HSE predicts that the point defect V_F× in francium potassium silver fluoride (Fr2KAgF6) (Fm-3m, #225) (30-atom simulation cell) (remark: doubtful: the cells may differ in a second way, such as a distortion that only some of them made, so their differences needn't come from the stated change) has a density of states within about 0.4 eV of the Fermi level of 0.279 states/eV per atom. optB88-vdW gives the point defect V_Cu× (5-fold site) in strontium silver copper antimonide (Sr2AgCu3Sb4) (P-4m2, #115) (30-atom simulation cell) a density of states within about 0.4 eV of the Fermi level of 0.359 states/eV per atom. r2SCAN+SOC predicts that Sr2Ag3Zn (Fmmm) has a density of states within about 0.4 eV of the Fermi level of 0.495 states/eV per atom. SCAN predicts that Mg3TiCo2Rh2 intermetallic (P-4m2, #115) has a density of states within about 0.4 eV of the Fermi level of 0.564 states/eV per atom. BEEF-vdW gives a neutral Ta-on-Al antisite in TaZnAl2 (P4/mmm) (32-atom cell) a density of states within about 0.4 eV of the Fermi level of 0.426 states/eV per atom. HSE predicts that Co substituting for Ga in Mo2GaC MAX phase (P63/mmc) (1 in 8) has a density of states within about 0.4 eV of the Fermi level of 0.435 states/eV per atom, a spin polarisation near the Fermi level of -6.44 %, a net spin moment of the cell of 3.168 μB and a largest spin moment on one atom of 2.469 μB. WC predicts that AgAu3Sn (Cm) has a density of states within about 0.4 eV of the Fermi level of 0.285 states/eV per atom. HISS predicts that tantalum germanide (Ta2Ge) (I4/mcm, #140) has a density of states within about 0.4 eV of the Fermi level of 0.430 states/eV per atom. HISS predicts that Ta3Ir5 intermetallic (Cmmm, #65) has a density of states within about 0.4 eV of the Fermi level of 0.456 states/eV per atom. r²SCAN predicts that Co2Pd4Ni5 intermetallic (C2/m, #12) has a density of states within about 0.4 eV of the Fermi level of 0.953 states/eV per atom, a spin polarisation near the Fermi level of -70.71 % and a largest spin moment on one atom of 2.147 μB. DFT-LDA predicts that the point defect In_Ni in V3Ni intermetallic (Pm-3n, #223) (1-in-8 replacement) has a density of states within about 0.4 eV of the Fermi level of 1.358 states/eV per atom. HSE gives Sc2AgGa2 intermetallic (C2/m, #12) a density of states within about 0.4 eV of the Fermi level of 0.445 states/eV per atom. r2SCAN+rVV10 predicts that the point defect V_Sc× (site 1 of 3) in scandium phosphide (Sc7P3) (P63mc, #186) (40-atom simulation cell) has a density of states within about 0.4 eV of the Fermi level of 0.869 states/eV per atom. vdW-DF2 predicts that CrRhPt14 intermetallic (P4/mmm, #123) has a density of states within about 0.4 eV of the Fermi level of 1.358 states/eV per atom, a spin polarisation near the Fermi level of 13.22 % and a largest spin moment on one atom of 2.285 μB. AM05 predicts that Ti2Pd3In (P-3m1) has a density of states within about 0.4 eV of the Fermi level of 0.966 states/eV per atom. r²SCAN predicts that Ta2NbW3 intermetallic (Cmmm, #65) has a density of states within about 0.4 eV of the Fermi level of 0.711 states/eV per atom.